First-principles data

At the LAK on r2SCAN geometries level, an O atom (bonded to 2 In and 1 Ga; 3.31 Å from the defect) at an O vacancy holding one H (charge +1; as H on metal; the missing O was bonded to 2 Ga and 1 Zn; nearest metals Ga at 1.7 Å, Zn at 1.8 Å, Ga at 2.1 Å, Zn at 3.6 Å and In at 3.6 Å) in amorphous InGaZnO4 (cooled at 3 K/ps) (remark: such values missed their lab check; a learned potential made the glass; includes a lasting rearrangement of the glass) shows a ¹⁷O quadrupole coupling C_Q (eQV_zz/h) of 3.28 MHz.